{"formula": "reaction CoO(OH)(g) + e⁻ → Co(OH)⁻(g) + O(g)", "xc": "PBE0-D3(BJ)//ωB97X-D3(BJ)", "remark": "not checked against measurements", "thermochemical threshold at 0 K [eV]": 3.21}
{"formula": "gas-phase dissociative ionization e⁻ + n-C3F7OCH3 → CH3OCF2CFCF3 + F⁺ + 2 e⁻", "case": "parent molecule: heptafluoropropyl methyl ether", "xc": "B2GP-PLYP-D3(BJ)//ωB97X-D3(BJ)", "remark": "this method's mean absolute error is over its lab check's limit", "thermochemical threshold at 0 K [eV]": 22.26}
{"formula": "the gas-phase ion-pair formation e⁻ + Mg(vinyl)Cl → MgCl⁻ + C2H3⁺ + e⁻", "xc": "CCSD(T)//ωB97X-D3(BJ)", "remark": "not checked against measurements", "thermochemical threshold at 0 K [eV]": 10.11}
{"formula": "gas-phase dissociative ionization e⁻ + SiMe2(OMe)2 → SiMe(OMe)2 + CH3⁺ + 2 e⁻", "xc": "ωB97M-V//ωB97X-D3(BJ)", "remark": "not checked against measurements", "thermochemical threshold at 0 K [eV]": 13.90}
{"formula": "gas-phase dissociative ionization e⁻ + HfH(vinyl)3 → Hf(vinyl)3⁺ + H + 2 e⁻", "xc": "ωB97M-V//ωB97X-D3(BJ)", "remark": "not checked against measurements", "thermochemical threshold at 0 K [eV]": 8.97}
{"formula": "GaCl2(PH3)⁺ formation from gas-phase GaCl3(PH3) (e⁻ + GaCl3(PH3) → GaCl2(PH3)⁺ + Cl + 2e⁻)", "xc": "r2SCAN-D4//ωB97X-D3(BJ)", "remark": "not checked against measurements", "thermochemical threshold at 0 K [eV]": 11.08}
{"formula": "reaction InFI2(g) + e⁻ → InI2⁻(g) + F(g)", "xc": "ωB97M-V//ωB97X-D3(BJ)", "remark": "not checked against measurements", "thermochemical threshold at 0 K [eV]": 1.18}
{"formula": "gas-phase dissociative ionization e⁻ + Cu(acac)(NH3) → Cu(acac) + NH3⁺ + 2 e⁻", "case": "acac: acetylacetonato", "xc": "r2SCAN-D4//ωB97X-D3(BJ)", "remark": "not checked against measurements", "thermochemical threshold at 0 K [eV]": 11.25}
{"formula": "gas-phase dissociative electron attachment e⁻ + YH(NHMe)2 → YH(NHMe)⁻ + NHMe", "xc": "B2GP-PLYP-D3(BJ)//ωB97X-D3(BJ)", "remark": "not checked against measurements", "thermochemical threshold at 0 K [eV]": 3.16}
{"formula": "electron-impact ion-pair formation from gas-phase SiH2(NSi2H6) giving SiH(NSi2H6)⁺ and H⁻", "xc": "ωB97M-V//ωB97X-D3(BJ)", "remark": "not checked against measurements", "thermochemical threshold at 0 K [eV]": 9.60}
{"formula": "Ru(NH2)⁺ formation from gas-phase RuCl(NH2) (e⁻ + RuCl(NH2) → Ru(NH2)⁺ + Cl + 2e⁻)", "xc": "ωB97M-V//ωB97X-D3(BJ)", "remark": "not checked against measurements", "thermochemical threshold at 0 K [eV]": 11.34}
{"formula": "reaction CHF2CN(g) + e⁻ → CF2CN⁻(g) + H(g)", "case": "parent molecule: difluoroacetonitrile", "xc": "B2GP-PLYP-D3(BJ)//ωB97X-D3(BJ)", "remark": "not checked against measurements", "thermochemical threshold at 0 K [eV]": 2.12}
{"formula": "gas-phase dissociative electron attachment e⁻ + GaMe(O2CH) → Ga(O2CH) + CH3⁻", "xc": "B2GP-PLYP-D3(BJ)//ωB97X-D3(BJ)", "remark": "not checked against measurements", "thermochemical threshold at 0 K [eV]": 1.07}
{"formula": "gas-phase electron-impact dissociative ionization OCH3 + e⁻ → O⁺ + CH3 + 2e⁻", "case": "parent molecule: methoxy radical", "xc": "ωB97M-V//ωB97X-D3(BJ)", "remark": "not checked against measurements; unsure, as CCSD(T) disagrees", "thermochemical threshold at 0 K [eV]": 17.72}
{"formula": "gas-phase electron-impact dissociative ionization RuF2(NH2) + e⁻ → F⁺ + RuF(NH2) + 2e⁻", "xc": "B2GP-PLYP-D3(BJ)//ωB97X-D3(BJ)", "remark": "not checked against measurements; a ground state's spin is unsure", "thermochemical threshold at 0 K [eV]": 21.29}
{"formula": "gas-phase dissociative ionization e⁻ + Te(iPr) → Te + iPr⁺ + 2 e⁻", "xc": "B2GP-PLYP-D3(BJ)//ωB97X-D3(BJ)", "remark": "not checked against measurements; a structure keeps a stray imaginary mode", "thermochemical threshold at 0 K [eV]": 9.38}
{"formula": "electron-impact ion-pair formation from gas-phase WBr4 giving WBr3⁺ and Br⁻", "xc": "PBE0-D3(BJ)//ωB97X-D3(BJ)", "remark": "not checked against measurements; a ground state's spin is unsure", "thermochemical threshold at 0 K [eV]": 8.00}
{"formula": "the gas-phase dissociative electron attachment e⁻ + (SiMe2OMe)2O → (CH3)2SiOSi(CH3)2OCH3 + OCH3⁻", "case": "parent molecule: 1,3-dimethoxytetramethyldisiloxane", "xc": "PBE0-D3(BJ)//ωB97X-D3(BJ)", "remark": "not checked against measurements", "thermochemical threshold at 0 K [eV]": 3.54}
{"formula": "gas-phase ion-pair formation e⁻ + Zn(OH)(Me-amd) → Zn(Me-amd)⁺ + OH⁻ + e⁻", "case": "Me-amd: N,N'-dimethylacetamidinato", "xc": "PBE0-D3(BJ)//ωB97X-D3(BJ)", "remark": "not checked against measurements", "thermochemical threshold at 0 K [eV]": 9.09}
{"formula": "the gas-phase ion-pair formation e⁻ + SiMe2(SH) → SiMe(SH)⁺ + CH3⁻ + e⁻", "xc": "B2GP-PLYP-D3(BJ)//ωB97X-D3(BJ)", "remark": "not checked against measurements", "thermochemical threshold at 0 K [eV]": 10.38}
{"formula": "gas-phase dissociative ionization e⁻ + GaCl2(NMe2) → GaCl(NMe2) + Cl⁺ + 2 e⁻", "xc": "CCSD(T)//ωB97X-D3(BJ)", "remark": "not checked against measurements", "thermochemical threshold at 0 K [eV]": 17.29}
{"formula": "gas-phase ion-pair formation e⁻ + SiF3(OSiMe3) → SiF3⁻ + OSiMe3⁺ (rearranged) + e⁻", "xc": "ωB97M-V//ωB97X-D3(BJ)", "remark": "not checked against measurements", "thermochemical threshold at 0 K [eV]": 9.70}
{"formula": "the gas-phase dissociative ionization e⁻ + Sn(O)H → SnO + H⁺ + 2 e⁻", "xc": "B2GP-PLYP-D3(BJ)//ωB97X-D3(BJ)", "remark": "not checked against measurements", "thermochemical threshold at 0 K [eV]": 13.93}
{"formula": "gas-phase dissociative electron attachment e⁻ + MgCp(SH) → MgCp⁻ + SH", "xc": "CCSD(T)//ωB97X-D3(BJ)", "remark": "not checked against measurements", "thermochemical threshold at 0 K [eV]": 2.70}